{"formula": "monoclinic C2H8CaO6P2", "sg": "C2/c", "xc": "r2SCAN+rVV10", "Pugh's ratio B/G": 1.64, "compressional wave velocity [km/s]": 4.34, "S-wave velocity V_S [km/s]": 2.51, "Debye-averaged speed of sound [km/s]": 2.79, "θ_D [K]": 386, "minimum phonon thermal conductivity [W m-1 K-1]": 1.1}